crystal, system, functional, remark, TS Al···Cl distance (bond cleavage) [Å], "absolute value of the transition-state imaginary frequency, frozen slab [1/cm]", net Bader charge of the adsorbate at the transition state [e], E_ZPE(TS) − E_ZPE(IS) [eV]
surface reaction AlHCl2* → AlHCl* + Cl* on aluminum-terminated D023-ZrAl3(110), -, rev-vdW-DF2, -, 2.94, 87, -1.39, -0.01
"transfer of one chlorine atom from AlCl3* to the surface, leaving AlCl2*, on Al/Rh-terminated RhAl(110) at an initial coverage of 15.8 Al* per nm²", surface cell area 1.01 nm², rev-vdW-DF2, the surface itself rearranges, 3.14, 63, -1.37, -0.02
"transfer of one chlorine atom from Al(CH3)2Cl* to the surface, leaving Al(CH3)2*, on Al/Sc-terminated Al3Sc(111) at an initial coverage of 16.4 Al* per nm²", surface cell area 1.16 nm², rev-vdW-DF2, the surface itself rearranges, 3.20, 47, -0.56, -0.02